DFT results

Q: What does MS-PBEl give for a Ti_Hf center in ordered Hf₀.₅Zr₀.₅As₀.₅P₀.₅ in P-3m1, no. 164 (on 1 of 8 sublattice sites)?
A: The DOS within ~0.4 eV of EF is 0.276 states/eV per atom.

Task: estimate the r2SCAN+SOC result for a V_Sb⁰ center in Os₄BaSb₁₂ skutterudite (supercell size: 34 atoms).
Answer: DOS within ~0.4 eV of EF 0.461 states/eV per atom

Q: What does r2SCAN+rVV10+SOC give for Zn₅FeSc₆ in C2/m, no. 12?
A: The DOS within ~0.4 eV of EF is 0.610 states/eV per atom.

Task: estimate the r2SCAN+rVV10 result for a Ta_Ti center in Au₃Ni₂Ti₃ in P-62m, no. 189 (on 1 of 9 sublattice sites) (remark: doubtful: the average over energy may be far from the value at the Fermi level itself, and can even change the other way).
Answer: DOS within ~0.4 eV of EF 0.788 states/eV per atom

Task: estimate the rMS-RPBEl result for an Ag_Rh center in CoRhW₂ in I4/mmm, no. 139 (on 1 of 8 sublattice sites).
Answer: DOS within ~0.4 eV of EF 0.589 states/eV per atom

Task: estimate the DFT-r2SCAN result for a Pd_Ni center (site 2 of 2) in CuNi₂Co₇ in P3m1, no. 156 (25% Pd doping).
Answer: DOS within ~0.4 eV of EF 0.724 states/eV per atom, near-EF spin polarization -62.42 %, net spin magnetization integrated over the cell 27.48 μB and largest local spin magnetic moment μ_spin 1.946 μB

Q: What does DFT-PBEsol give for Pb substituting for Ge (next to 6 Pd and 3 Ti) in TiPdGe in P-62m (16.7% Pb) (remark: doubtful: the average over energy may be far from the value at the Fermi level itself, and can even change the other way)?
A: The DOS within ~0.4 eV of EF is 0.646 states/eV per atom.

Task: estimate the DFT-PBEsol result for Ti4ZnN3 in P63/mmc.
Answer: DOS within ~0.4 eV of EF 0.468 states/eV per atom, polycrystalline shear modulus in the Voigt-Reuss-Hill approximation 127.1 GPa, Hill Young's modulus EH 315.1 GPa, elastic stiffness coefficient c11 403.2 GPa, elastic stiffness coefficient c12 105.2 GPa and elastic stiffness coefficient c13 120.3 GPa

Task: estimate the DFT (LDA) result for Zr substituting for Ru in RuO2 in P42/mnm (1 in 8).
Answer: DOS within ~0.4 eV of EF 0.660 states/eV per atom

Task: estimate the DFT-r2SCAN result for a Mn_Ta center in WTa₂Ge₃Si₃ in C2, no. 5 (on 1 of 6 sublattice sites).
Answer: DOS within ~0.4 eV of EF 0.290 states/eV per atom

Q: What does rMS-RPBEl give for BaAuIn3 in Fmm2?
A: The DOS within ~0.4 eV of EF is 0.421 states/eV per atom.

Task: estimate the r2SCAN+SOC result for CuYSi in P-6m2, no. 187.
Answer: DOS within ~0.4 eV of EF 0.534 states/eV per atom

Q: What does DFT-HSE06 give for Bi substituting for Si (site 1 of 3) in VNi2Si3 in P-4m2 (8.33% Bi)?
A: The DOS within ~0.4 eV of EF is 0.299 states/eV per atom and the near-EF spin polarization is 26.80 %.

Task: estimate the DFT-PBEsol result for a W_Nb⁰ center (next to 8 Nb) in WNb₅ in Cmmm, no. 65 (supercell size: 24 atoms).
Answer: DOS within ~0.4 eV of EF 1.135 states/eV per atom

Task: estimate the DFT-PBEsol result for Mo substituting for Nb in Zr3NbC2N2 in R-3m (1 in 4).
Answer: DOS within ~0.4 eV of EF 0.310 states/eV per atom

Q: What does DFT-r2SCAN give for MoW₃TaN₅ in P3m1, no. 156?
A: The DOS within ~0.4 eV of EF is 0.443 states/eV per atom.

Q: What does HSE06+D3(BJ) give for 1T-vanadium(IV) telluride in P-3m1, no. 164?
A: The DOS within ~0.4 eV of EF is 0.384 states/eV per atom, the near-EF spin polarization is 43.93 % and the largest local spin magnetic moment μ_spin is 1.837 μB.

Task: estimate the DFT-HSE06 result for a Ge_V center in CsCl-type RuV (25% Ge doping) (remark: doubtful: the cells may be in different spin or electronic states, so their differences needn't come from the stated change).
Answer: DOS within ~0.4 eV of EF 0.410 states/eV per atom

Task: estimate the MS-B86bl result for a V_Hf⁰ center (site 1 of 3) in Zr₃Hf₃CN₅ in P3m1, no. 156 (supercell size: 36 atoms).
Answer: DOS within ~0.4 eV of EF 0.241 states/eV per atom

Q: What does DFT-HSE06 give for a Gd_La center in ZnLa₂Ge in Fm-3m, no. 225 (on 1 of 16 sublattice sites)?
A: The DOS within ~0.4 eV of EF is 0.517 states/eV per atom, the near-EF spin polarization is 0.84 %, the net spin magnetization integrated over the cell is 7.272 μB and the largest local spin magnetic moment μ_spin is 7.323 μB.

Task: estimate the DFT-r2SCAN result for In substituting for Au in TiAu4 in C2/m (1 in 24) (remark: doubtful: the average over energy may be far from the value at the Fermi level itself, and can even change the other way).
Answer: DOS within ~0.4 eV of EF 0.718 states/eV per atom

Q: What does rVV10 give for Bi substituting for Te (site 3 of 3) in TiPt2Se3Te3 in P3m1 (1 in 12)?
A: The DOS within ~0.4 eV of EF is 0.537 states/eV per atom, the near-EF spin polarization is 23.45 %, the net spin magnetization integrated over the cell is 1.407 μB and the largest local spin magnetic moment μ_spin is 0.359 μB.

Q: What does BLYP give for a Se_O center (3-fold site) in Bi₂RuNaO₆ in R3, no. 146 (on 1 of 18 sublattice sites)?
A: The DOS within ~0.4 eV of EF is 0.480 states/eV per atom.

Q: What does DFT-PBEsol give for C substituting for B in Zr3InB in Pm-3m (12.5% C)?
A: The DOS within ~0.4 eV of EF is 0.580 states/eV per atom.

Q: What does HISS give for a V_Ni⁰ center (next to 10 Ni) in Ni₁₁HfP in C2/m, no. 12 (supercell size: 26 atoms) (remark: doubtful: the cells may be in different spin or electronic states, so their differences needn't come from the stated change)?
A: The DOS within ~0.4 eV of EF is 0.233 states/eV per atom, the near-EF spin polarization is 4.83 %, the net spin magnetization integrated over the cell is 14.73 μB and the largest local spin magnetic moment μ_spin is 0.944 μB.

Q: What does DFT-r2SCAN give for a neutral Ni-on-S antisite in Ta3NiS6 in P6322 (40-atom cell)?
A: The DOS within ~0.4 eV of EF is 0.395 states/eV per atom, the near-EF spin polarization is -0.55 %, the net spin magnetization integrated over the cell is 6.537 μB and the largest local spin magnetic moment μ_spin is 1.192 μB.

Task: estimate the rev-vdW-DF2 result for Al₁₂Co₇ in P-1, no. 2.
Answer: DOS within ~0.4 eV of EF 0.596 states/eV per atom

Q: What does r2SCAN+SOC give for Al₂Ag₃Au₈ in Cmmm, no. 65?
A: The DOS within ~0.4 eV of EF is 0.301 states/eV per atom.

Task: estimate the DFT-HSE06 result for a Pb_Ge center (next to 2 Ge, 4 Hf and 3 Zr) in ordered Hf₀.₅Zr₀.₅Ge in Pmc2₁, no. 26 (on 1 of 16 sublattice sites).
Answer: DOS within ~0.4 eV of EF 0.239 states/eV per atom

Task: estimate the DFT-HSE06 result for Mn₄NbZr in P-3m1, no. 164 (remark: doubtful: the cells may be in different spin or electronic states, so their differences needn't come from the stated change).
Answer: DOS within ~0.4 eV of EF 0.589 states/eV per atom

Q: What does DFT-r2SCAN give for a V_O⁰ center (next to 1 Ta and 1 Ti) in Ti₃TaSr₄O₁₂ in Im-3m, no. 229 (supercell size: 40 atoms)?
A: The DOS within ~0.4 eV of EF is 0.220 states/eV per atom.

Q: What does rev-vdW-DF2 give for Sn₇Ru₂La₃ in P2/m, no. 10?
A: The DOS within ~0.4 eV of EF is 0.605 states/eV per atom.